Q: What does PBEsol+DMFT at 600 K give for Ti₅MgN₆ (space group C2/m, #12)?
A: The magnetic-ion contribution to the states at the poorer edge of the DMFT gap (0 if there is no gap or a wide band sets it) is 0.00 %.

Task: estimate the PBEsol+DMFT at 600 K with U = 4.4 eV result for Ruddlesden-Popper bilayer calcium ruthenate (u: 4.4, double counting: following, bands: pbesol, kelvin: 600).
Answer: magnetic-ion contribution to the states at the poorer edge of the DMFT gap (0 if there is no gap or a wide band sets it) 0.00 %